{"compound": "CaBi2Te4", "space_group": "R-3m", "method": "r2SCAN meta-GGA", "electronic permittivity": 13.91}
{"compound": "RuBiO₅", "space_group": "P1, #1", "method": "r2SCAN+rVV10", "volume [Å³ per atom]": 15.8}
{"compound": "Ag2AsSe3", "space_group": "P21/c", "method": "r2SCAN+rVV10", "net moment [μB per atom]": 0.00}
{"compound": "InCdSbTe", "space_group": "R3m, #160", "system": "temperature: 300", "method": "HSE06 hybrid DFT", "lattice thermal conductivity along c at 300 K by the Boltzmann equation in HSE06 [W/(m K)]": 6.19}
{"compound": "Ga₂Au₃Pt", "space_group": "Cmc2₁, #36", "method": "Ziman's formula (on r2SCAN's electron-phonon coupling, with PBEsol's spin-orbit correction)", "rise of the phonon-limited resistivity with temperature at 300 K in r2SCAN, with any correction for spin-orbit coupling [% per K]": 0.340}
{"compound": "arsenopyrite-type FeAsTe", "method": "r2SCAN meta-GGA", "electronic permittivity by r2SCAN": 21.30}
{"compound": "ZrScN", "space_group": "P-6m2, #187", "method": "r2SCAN meta-GGA", "width of the hyperbolic range of photon energy [eV]": 0.00, "chroma C*": 6, "lightness L*": 77, "redness a*": 0.00, "yellowness b*": 6, "least plasma energy over polarisations [eV]": 1.35}
{"compound": "NbTe₃", "space_group": "P2₁/m, #11", "method": "r2SCAN+rVV10", "shear modulus [GPa]": 19, "Young's modulus [GPa]": 49}
{"compound": "SnBi₂Se₄", "space_group": "R-3m, #166", "method": "HSE06 with spin-orbit coupling", "topological band gap by HSE06 [eV]": 0.00}
{"compound": "RuHoSi₂(1 1 1) surface", "space_group": "P2₁/m, #11", "method": "r2SCAN meta-GGA", "work function [eV]": 4.29}
{"compound": "Ga₂Pd₆Ni", "space_group": "Fmmm, #69", "method": "r2SCAN meta-GGA", "bulk modulus [GPa]": 169}
{"compound": "Sc₃SiSe₂", "space_group": "P-3m1, #164", "method": "r2SCAN+rVV10", "bulk modulus [GPa]": 82}